Simulation summary

formula; system; method; remark; Mo-O distance in the transition state (breaking bond) [Å]; magnitude of the transition state's imaginary frequency (rigid slab) [cm-1]; net Bader charge on the adsorbate in the transition state [e]; zero-point correction to the forward barrier [eV]
reaction MoO2(acac)2* → MoO(acac)2* + O* on Mo(110) precovered with 9.1 O per nm²; 1.75 nm² cell, acac: acetylacetonate; rev-vdW-DF2; the saddle is mainly another motion than the bond's breaking; 3.04; 41; -2.02; -0.03